LDA predicts that B7P2Bi3Sb2 in R3m, No. 160 (at a pressure of 2.5 GPa) (remark: doubtful: the gap is so narrow that the bands may be crossed or inverted) has a theoretical lowest direct band-gap energy E_dir of 0.208 eV.

r²SCAN predicts that ordered Ge0.4Si0.6 in R-3m, No. 166 has a theoretical lowest direct band-gap energy E_dir of 1.348 eV.

TPSSh gives Sr3PCl3 in Pm-3m (on the lattice of Ca3PCl3) a theoretical lowest direct band-gap energy E_dir of 1.766 eV.

HSE06+D3(BJ) predicts that arsenic triselenide (As2Se3) in C2/m, No. 12 has a theoretical lowest direct band-gap energy E_dir of 1.035 eV. As measured, As2Se3 (phase not stated) has a smallest direct gap of 2.2 eV (single crystal, optical absorption and photoconduction).